Computed values

Within HSE06 on r2SCAN geometries, an O atom (bonded to 1 In and 2 Zn at 1.92 to 2.06 Å) in a-InZnO (In:Zn = 1:5) (quenched, defect-free, sample ID 4) (remark: such values missed their lab check; a learned potential made the glass) is found to have a ¹⁷O quadrupole coupling C_Q (eQV_zz/h) of 5.25 MHz.

Within harmonic transition-state theory on r2SCAN+rVV10//rev-vdW-DF2, the dissociation of adsorbed CH3C(CH2)NCH into adsorbed CH2C(CH2)NCH and H on Ni/Si-terminated NiSi(010) (b < a < c setting) (remark: the same calculation in rev-vdW-DF2 missed its lab check on barriers) is found to have a lg(k_fwd/s⁻¹) at 200 °C of 3.3, a lg(k_fwd/s⁻¹) at 300 °C of 4.9, a lg(k_fwd/s⁻¹) at 400 °C of 6.1 and a log10 of the reverse rate constant in s⁻¹ at 300 °C, per site at unit coverages of 4.6.

Within rev-vdW-DF2 on r2SCAN+rVV10 geometries, one N2 molecule in a-GeO2 (most stable site in a single supercell, center 2.89 Å from the nearest unperturbed host atom, shortest guest–host distance d(N–O) = 2.94 Å) (remark: not checked against measurements; a learned potential made the glass) is found to have a gas insertion energy E_ins (w.r.t. the free gas, negative for binding) of -0.19 eV.

Within r2SCAN meta-GGA, CoAl (cobalt monoaluminide) (Pm-3m) (relaxed [100] tensile loading at a fixed hydrostatic pressure of 4 GPa, with the pressurized crystal as the stress and strain reference) (remark: run without spin, though a magnetic state lies lower at the highest stress; past the first instability in r2SCAN) is found to have a true stress at 27.5% tensile strain of 26.5 GPa, a true stress at 30% tensile strain of 28.5 GPa, a true stress at 32.5% tensile strain of 31.0 GPa, a true stress at 35% tensile strain of 33.9 GPa, a true stress at 37.5% tensile strain of 36.8 GPa and a true stress at 40% tensile strain of 39.5 GPa.

The etch step (*Si)SiF3 + Br(g) → *Si• + SiBrF3(g) (Br• breaking the last Si-Si back bond; once the site has reacted with 2 F2) on Si(110) with one F bonded to every outermost Si atom (simulation cell with a 1.25 nm² cross-section parallel to the surface) was studied in HSE06-D3(BJ)//r2SCAN+rVV10 with a ωB97M-V cluster correction (remark: r2SCAN+rVV10 missed its lab check on barriers; a lower path may exist; semilocal DFT tends to lower or remove radicals' barriers), where its intrinsic activation energy (relative to the adsorbed reactant) equals 0.74 eV and its overall barrier height with desorption, max(Ej − Ei) for state j after state i equals 0.74 eV.

A defect pair of a sulfur dopant on an oxygen site and an oxygen vacancy defect in wurtzite zinc(II) oxide (P6_3mc) (spin state with total moment 0 μB for defect charge +2 and 1 μB for defect charge +1, metastable form of the defect at charge +1) was studied in HSE06 hybrid DFT (remark: one charge is never the lowest (negative U)), where its ε(2+/+) − Ev equals 1.94 eV and its Ec − ε(2+/+) equals 0.61 eV.

Within r2SCAN meta-GGA, an added Sn atom in V2AlC (vanadium aluminium carbide) (P6_3/mmc) (occupying an Al site after displacing its Al atom) is found to have a magnetic moment on the Sn atom of 0 μB, a trace of the relaxation volume tensor of 21.3 Å3, a shortest Sn-V interatomic distance of 2.72 Å and a shortest Sn-Al interatomic distance of 2.94 Å.

Within PBEsol on HSE06 geometries, a defect pair of a silicon dopant on a gallium site and a phosphorus vacancy defect in cubic gallium(III) phosphide (charge -1, spin 1/2, about C1 symmetry, nucleus: Si with 3 P at 2.32 to 2.36 Å, part of the defect, 3.49 Å from the atom with the most spin) (remark: a lower, rearranged state exists; the isotropic part lacks core polarization) is found to have a ²⁹Si a_iso of -116 MHz and an anisotropic HF interaction constant b for ²⁹Si (defined by A∥ = a + 2b) of -3.84 MHz.

Within transition-state theory with Eckart tunneling on r2SCAN-D4//ωB97X-D3(BJ), the gas-phase protolysis Cu(dmap)2 + CH3OH → Cu(CH3O)(dmap) + Hdmap (Hdmap: 1-dimethylamino-2-propanol, dmap: 1-dimethylamino-2-propoxide) (remark: the same calculation in ωB97M-V missed its lab check on rates; in ωB97M-V at 300 °C it's limited by the products' separation, so only an upper bound; overstated, as the saddle lies below the reactants) is found to have a log10 k at 100 °C (high-pressure limit, k in cm³ molecule⁻¹ s⁻¹) of -19.1, a log10 k at 200 °C (high-pressure limit, k in cm³ molecule⁻¹ s⁻¹) of -16.5, a log10 k at 300 °C (high-pressure limit, k in cm³ molecule⁻¹ s⁻¹) of -15.0 and a log10 k at 400 °C (high-pressure limit, k in cm³ molecule⁻¹ s⁻¹) of -14.5.

Within r2SCAN meta-GGA, the 11 O atoms (those within 4 Å of the defect) at an O vacancy (charge 0; the missing O was bonded to 3 In; nearest metals In at 1.6 Å, In at 2.0 Å, In at 2.4 Å, Zn at 3.1 Å and In at 3.5 Å) in amorphous In-Zn oxide (In:Zn = 2:1) (remark: not checked against measurements; a learned potential made the glass) is found to have an average initial-state O 1s core-level binding energy shift relative to the same atoms in the defect-free structure of 0.23 eV.

Within PBEsol ΔSCF on r2SCAN+rVV10 geometries, a C atom (in a molecule with no bond to the surface; bonded to 3 C) of intact adsorbed benzaldehyde on Ru(0001) with 1 ML of H in fcc sites (adsorbate coverage of 0.99 per nm²) (remark: not checked against measurements; a charge-transfer final state, so the main line may lie higher) is found to have a core-level C 1s binding-energy shift (relative to C bonded to 3 C in gaseous benzaldehyde, after adding the adsorbate-free surface's work function) of -1.55 eV.

bulk SiGe (F-43m) in which 1.56% of the germanium sites are occupied by beryllium (impurity density 3.7×10²⁰ cm⁻³) (ordered alloy, periodically repeated neutral dopants, lattice constants fixed at the undoped r2SCAN values, no SOC) was studied in LAK on r2SCAN geometries (remark: not checked against measurements), where its dopant-induced VB edge shift (host-core reference) equals 0.121 eV, its band-unfolding weight of the VBM state equals 92 %, its percentage contribution of beryllium to the valence band maximum (VBM) equals 2.8 %, its ΔEC on doping (host-core aligned) equals 0.047 eV, its spectral weight retained by the conduction band edge equals 99 % and its CBM weight on Be equals 0.1 %.

A defect pair of a fluorine dopant on an oxygen site and a hydrogen interstitial defect in bromellite (beryllia) (charge 0, Cs symmetry, local vibrational mode: the highest of 3, an asymmetric Be-H-Be stretch) was studied in r2SCAN meta-GGA (remark: rough, as the stretch pulls hard on its neighbours), where its vibrational frequency in the harmonic approximation equals 2440 1/cm and its harmonic frequency with the defect's H replaced by D equals 1756 1/cm.

Within RPBE//rev-vdW-DF2, the reaction C2* → 2 C* on Al/Cu-terminated η2-CuAl(001) (axes b < c < a) (remark: not checked against measurements) is found to have a reaction energy with each species adsorbed separately of 0.71 eV.

Within rev-vdW-DF2 with HSE06 band edges, a tungsten interstitial defect in S3SeZn4 (P-43m) (ordered alloy, chemical potentials referenced to the elemental phases) (remark: a lower state may be missing; not checked against measurements) is found to have an E_form (EF at midgap) of 5.49 eV and a most stable charge state with the Fermi level at midgap of 2 e.

Within HSE06 hybrid DFT, Nb on Zr's site in monoclinic ZrO2 (P21/c) (charge 0, spin 1/2, about C1 symmetry, nucleus: O with 1 Nb at 2.05 Å and 2 Zr at 2.05 to 2.17 Å, 2.05 Å from the atom with the most spin) is found to have an isotropic hyperfine interaction with the oxygen-17 nucleus of 2.50 MHz, an A_dip(¹⁷O) (A∥ = A_iso + 2A_dip) of -3.52 MHz, a ¹⁷O NQCC of -1.40 MHz, an asymmetry of the EFG tensor of 0.80, a site spin magnetisation (Voronoi-cell integration) of 0.029 electrons and a p contribution to the site's PAW-sphere spin magnetisation of 0.004 electrons.